Simulation summary

The Sn$_{Ga}$-N$_{O}$ associate in monoclinic InGaZnO$_4$ (No. 10) (Ga and Zn ordered in rows, charge +1, spin 1/2, on the O site with 2 Ga and 2 Zn at a mean 2.03 Å, about C1 symmetry, nucleus: Zn with 3 O at 1.95 to 1.99 Å and 1 N at 1.98 Å, 1.98 Å from the atom with the most spin) was studied in hybrid DFT (HSE06), where its quadrupole coupling constant of ⁶⁷Zn equals 8.52 MHz, its EFG asymmetry parameter η equals 0.62, its net spin within the atom's Voronoi cell equals 0.004 electrons, its site-projected net spin of s character (PAW sphere) equals -0.005 electrons, its atomic p spin population ρ$_p$ (PAW sphere) equals -0.005 electrons and its d-orbital spin population in the atom's PAW sphere equals 0.012 electrons.
Cu on Zn's site next to a vacancy of O in wurtzite ZnO (P63mc) (charge +2, spin 1/2, about Cs symmetry, nucleus: Zn with 4 O at 1.96 to 2.02 Å, 3.09 Å from the atom with the most spin, mean of 2 alike) was studied in r2SCAN on HSE06 geometries, where its quadrupole coupling constant of ⁶⁷Zn equals 6.74 MHz and its net spin within the atom's Voronoi cell equals 0.002 electrons.